With r²SCAN, we obtain for LaGd15Bi16O48 [R3, #146] a volume of 16.0 Å³/atom. Calculations on Y3Co2Ga9 [Immm, #71] with r²SCAN yield a bulk modulus of 96 GPa. With r²SCAN, we obtain for L13 Pt3Cu a density of 18.62 g/cm³, an energy above competing phases of -19 meV/atom, a cohesive energy of 5.38 eV/atom and a states at Fermi level of 0.73 per eV per atom. Calculations on Ca3InP3 [Pnma] with r2SCAN+rVV10 yield a shear modulus of 35 GPa and a Young's modulus of 86 GPa. With r2SCAN, against HSE06's band edges, we obtain for Li_i in ZnCN2 [I-42d, #122] a defect's donor level, below the conduction-band bottom of 1.18 eV and a defect's deepest level, from the nearer band edge of 1.18 eV. With r²SCAN, we obtain for TcBe16Sn15As32 [P-4, #81] a shear modulus of 46 GPa and a Young's modulus of 112 GPa. With r²SCAN, we obtain for a (150)-oriented YAu4Si2 surface [Cmmm, #65] a surface energy of 0.97 J/m2. With r²SCAN, we obtain for YPdZn [P-62m, #189] a formation energy of -0.76 eV/atom. Calculations on vanadium replacing Sn in BeSnAsP [Cc, #9] with the study of a defect (r2SCAN, along one configuration coordinate) yield a width of the defect's emission band at half its height, at 300 K of 0.24 eV and a defect's Huang-Rhys factor of 3.8. With r²SCAN, we obtain for Pb16Zr15MoO48 [P1, #1] (remark: the magnetic order is undecided) a largest atomic moment of 0.99 μB, a magnetisation of 0.02 T and a lead of parallel spins over the best other order of 0.0 meV per magnetic atom. Calculations on Cu4Al [P2_13, #198] with r²SCAN yield a formation energy of -0.12 eV/atom. Calculations on Pt2Bi3Sb [P2_1, #4] with r²SCAN yield an energy of the cheapest swap of two unlike atoms of -0.01 eV. Calculations on CoGa2O4 [P4_122, #91] with r²SCAN yield a volume of 10.2 Å³/atom. With r²SCAN, we obtain for the (101) surface of orthorhombic PtSi [Pnma] an adsorption energy of whole H2S in r2SCAN of -0.81 eV. Calculations on Li4AlTiSi2O8(PO4) [Cc, #9] with r²SCAN yield a volume of 10.4 Å³/atom. Calculations on Zn5In2Te8 [I-4m2, #119] with derived from a search for surface states (r2SCAN+rVV10) (remark: may differ on a face or cut of like energy) yield a share of the crystal's semilocal gap that the face keeps of 100 %. With r2SCAN+rVV10, we obtain for a (001)-oriented Pb24O23Te surface [Amm2, #38] a surface energy of 0.16 J/m2. With an optimally tuned hybrid (PBE-based, with a spin-orbit correction), we obtain for TlLuTe2 [R-3m, #166] a calculated excess of the least direct gap over the band gap, by the optimally tuned hybrid of 1.02 eV. Calculations on a (100)-oriented MnRh4In3 surface [P4/mmm, #123] with r²SCAN yield an adsorption energy of whole H2O in r2SCAN of -0.47 eV. Calculations on Mg2Cd3TeS4 [I-4m2, #119] with r2SCAN+rVV10 yield a volume of 25.6 Å³/atom. Calculations on monoclinic Fe2(SO4)3 with r2SCAN+U yield a shear modulus of 42 GPa and a Young's modulus of 102 GPa. With r2SCAN+U, we obtain for Sr2CoWO6 [P21/c] a formation energy of -2.63 eV/atom. Calculations on a (0001)-oriented Ba8Nb7O24 surface [P-3m1, #164] with r²SCAN (remark: on (0001), C next to Ba and Nb, H to O) yield a barrier to splitting gaseous CH4 in r2SCAN of 2.671 eV, a barrier to splitting adsorbed CH4 in r2SCAN of 2.81 eV and a transition-state energy for splitting CH4 in r2SCAN of 2.67 eV. Calculations on a (010)-oriented Bi(N3)3 surface [P-1, #2] with r2SCAN+rVV10 yield a semilocal electron affinity of 4.59 eV and a semilocal ionisation energy of 7.30 eV.